DFT results

NiPtCu6 (space group Fm-3m) / r²SCAN / formation energy: -0.05 eV/atom